Q: What does SevenNet-l3i5 (machine-learned potential) give for rhombohedral FeLa₂Te [#166] (using the La₂GaTe cell parameters) (remark: doubtful: it relaxed to a cell whose proportions differ from the given one's by over 8%)?
A: The single-crystal elastic constant C44 is 10.72 GPa, the Poisson's ratio (Hill) is 0.322, the speed of sound (longitudinal, polycrystalline) is 2.326 km/s, the speed of sound (shear waves, polycrystal) is 1.193 km/s and the θD^el is 123.4 K.

Task: estimate the MACE-MPA-0 (machine-learned potential) result for orthorhombic Ti₃HfC₂N₂ [#47] (+0.5% (001) biaxial strain).
Answer: cell volume per atom 10.5 Å³/atom